aluminum nitride AlN, lithium–scandium complex (Li(Al)–Sc(Al)), charge -1, spin 1/2, about Cs symmetry, nucleus: Al with 4 N at 1.88 to 1.91 Å, 2.92 Å from the atom with the most spin / HSE (remark: the isotropic part lacks core polarization) / ²⁷Al principal hyperfine constant A_ii (smallest in magnitude): 7.02 MHz / intermediate-magnitude principal value of the ²⁷Al hyperfine tensor: 7.05 MHz / principal ²⁷Al hyperfine coupling of largest magnitude: 8.08 MHz
ZrO2:Sr (Pca2₁, 6.25% cation-site substitution, 3.12% of O sites vacant for charge balance), (111) film with ε_xx = ε_yy = -2% in the film plane, one Zr30Sr2O62 SQS supercell, homogeneous reversal via space group Pbcm, O atoms traversing the cation planes / r²SCAN (remark: not checked against measurements) / polarization switching barrier: 117.3 meV per formula unit / energy difference between the reversed and initial states at fixed dopant positions: 2.5 meV per formula unit / spontaneous polarisation along c, taken as half the switched charge: 63.8 μC cm⁻²
diamond-cubic Ge in Fd-3m, Mg on Ge's site, at the measured lattice, charge -1, spin 1/2, about Cs symmetry, nucleus: Ge with 3 Ge at 2.42 Å and 1 Mg at 2.57 Å, with the most spin / DD-PBE0 on HSE06 geometries (remark: not fully relaxed; probably depends on the cell's size; sensitive to the k-mesh) / Voronoi spin population of the atom: 0.148 electrons
Pt/Ru(0001) (single adatom, 1.5% biaxial tensile strain) / r2SCAN+rVV10 / nearest-neighbor Ru distance at the saddle point of the minimum-barrier hop: 2.48 Å / adatom z coordinate at the saddle point of the easiest hop, with the clean surface's topmost atom at z = 0: 2.00 Å / Bader charge in the transition state (TS) of the easiest hop: -0.41 e / absolute value of the Hirshfeld-projected spin moment on the adatom, easiest-hop TS: 0.00 μ_B
MgCl2(10-14) surface, ligand transfer Cl* + BBr3 → Br* + BClBr2, which hands Br to a top Mg atom (originally bonded to 5 Cl), surface unit cell of 1.56 nm² / ωB97M-V//r2SCAN+rVV10 (remark: not checked against measurements) / pre-reaction adsorption energy, negative for a bound state: -0.75 eV / energy of the separated products relative to the separated reactants: -0.14 eV / reaction energy from the separated reactants to the adsorbed products, before desorption: -0.59 eV / product desorption energy: 0.45 eV
NH2/NH-terminated β-Si3N4(0001) (6.0 and 6.0 nm⁻², respectively), reaction N-SiBr3* + NH3 → N-SiBr2(NH2)* + HBr (co-reactant's ligand exchange; following N-H* + SiBr4 → N-SiBr3* + HBr; the grafted Si is bonded to one NH of the surface), 1.50 nm² surface cell / transition-state theory on HSE06-D3(BJ)//r2SCAN+rVV10 (remark: r2SCAN+rVV10 missed its lab check on barriers; the products lie above the transition state) / log10 reaction rate (s⁻¹ per free site, from the gas, 1 Torr, 100 °C): -1.1 / log10 reaction rate (s⁻¹ per free site, from the gas, 1 Torr, 200 °C): -0.4 / log10 reaction rate (s⁻¹ per free site, from the gas, 1 Torr, 300 °C): 0.1 / log10 reaction rate (s⁻¹ per free site, from the gas, 1 Torr, 400 °C): 0.5 / log10(k_f/s⁻¹) at 100 °C starting from the adsorbed pre-reaction complex: 6.7 / log10(k_f/s⁻¹) at 200 °C starting from the adsorbed pre-reaction complex: 8.3
the reaction SiH3Cl* → SiH3* + Cl* on Si-terminated tetragonal WSi2(112) precovered with 9.6 CO per nm², 1.24 nm² cell / harmonic transition-state theory on optB88-vdW//rev-vdW-DF2 (remark: the same calculation in rev-vdW-DF2 missed its lab check on clean surfaces' barriers; the surface itself rearranges; the layer rearranges into a lower form than its reference; an adsorbed state may be short-lived; the layer has a lower arrangement that the search missed; counts from the reactant's rearranged layer; the top may be too high, as its layer is in a higher form than the reactant's; the search may have missed a lower arrangement of the layer; may include a further rebuilding of the surface; the layer is metastable) / log10 of the forward rate coefficient in s⁻¹ at 200 °C: -4.0 / log10 of the forward rate coefficient in s⁻¹ at 300 °C: -1.2 / log10 of the forward rate coefficient in s⁻¹ at 400 °C: 0.7
clean (101)-oriented anatase-type TiO2 surface, N atom (bonded to 2 C and Si, and to Ti of the surface; one of 2 alike) of intact adsorbed SiMe2(NMe2)2, adsorbed at a surface density of 0.86 × 10¹⁴ per cm² / r2SCAN on r2SCAN+rVV10 geometries / atoms-in-molecules (AIM) charge on N in the ground state: -1.46 e / QTAIM charge of N in the presence of the core hole, including the hole's charge: -1.30 e / adsorbate Bader electron gain in the core-hole state (overstates charge transfer): 0.17
the aqueous oxidation of the Si-Si bond of SiF3-SiH2BH3⁻ (a cluster model of boron-doped silicon) by H2O2, 3 further explicit waters, etchant at 1 mol/L, multistep oxidation / LC-ωPBE-D3(BJ)/SMD//B3LYP-D4 (remark: this method missed its lab check) / relative Gibbs energy of the pre-reactive complex (25 °C, separated reactants as zero): 35.7 kJ/mol / free energy of the adduct intermediate relative to the isolated reactants at 25 °C: 60.3 kJ/mol / G_rel of TS2 (Si–O formation + Si–Si scission + O–O scission + H transfer, 25 °C, zero at isolated reactants): 107.5 kJ/mol / product-complex free energy at 25 °C, referenced to the free reactants: -487.3 kJ/mol
hydroxyl-covered monoclinic HfO2(-111) with OH densities of 2.3 nm⁻² (terminal) and 2.3 nm⁻² (bridging), O atom (bonded to C) of intact adsorbed RuCpEt(CO)2, adsorbed at a surface density of 0.76 × 10¹⁴ per cm² / r2SCAN on r2SCAN+rVV10 geometries / atoms-in-molecules (AIM) charge on O in the ground state: -1.15 e / QTAIM charge of O in the presence of the core hole, including the hole's charge: -0.68 e / adsorbate Bader electron gain in the core-hole state (overstates charge transfer): 0.09
the aqueous cleavage of the Ge-O bond of Ge(GeH3)2(OH)-OGeH3 (a cluster model of germanium's native oxide) by H3PO4, 3 further explicit waters, etchant at 1 mol/L, associative path / PBE0-D3(BJ)/SMD//B3LYP-D4 (remark: this method missed its lab check) / activation free energy at 25 °C (largest rise from the reactants or any earlier minimum): 39.7 kJ/mol / log₁₀(k_TST/s⁻¹) per bond (25 °C, [etchant] = 1 M): 5.8
gaseous InHI, name: hydridoiodoindium / binary-encounter-Bethe (BEB) theory on G0W0 levels//ωB97X-D3(BJ) (remark: not checked against measurements) / k_iz (Maxwellian, T_e = 2 eV): 8.1e-16 m³/s / k_iz (Maxwellian, T_e = 3 eV): 5.1e-15 m³/s / k_iz (Maxwellian, T_e = 5 eV): 2.5e-14 m³/s / k_iz (Maxwellian, T_e = 10 eV): 1e-13 m³/s